Computed values

| crystal | space group | system | functional | remark | electron affinity χ [eV] | experiment |
|---|---|---|---|---|---|---|
| CuPt-ordered Ga0.5Al0.5As | - | (11-20) slab, 8.1 Å thin film | HSEsol | - | 3.9 | - |
| trigonal lithium metaniobate | - | (11-20) slab, 10.3 Å thin film | PBE0@PBE | - | 2.8 | LiNbO3 (R3c): electron affinity 1.5 eV |
| 3R-gallium monoselenide | - | isolated sheet, N = 2 layers | r2SCAN+D3(BJ) | - | 3.8 | GaSe (phase not stated): electron affinity 3.35 eV |
| CaZn2Sb2 | P-3m1 | (11-20) surface, 6.6 Å film | DFT-LDA | - | 3.6 | - |
| gray tin (elemental tin) | - | (110) slab, 11.6 Å layer with hydrogen surface passivation | DFT (PBE) | - | 4.4 | - |
| InSbSe3 | - | isolated sheet | HSE06 hybrid DFT | doubtful | 4.4 | - |
| w-boron nitride | P63mc | (10-10) slab, 8.8 Å thin film | MS2 | - | 2.3 | BN (cubic, F-43m): electron affinity -0.3 eV |
| Hg2SeTe2Zn | Imm2 | (100) slab, 8.8 Å thin film | DFT (PBEsol) | - | 4.3 | - |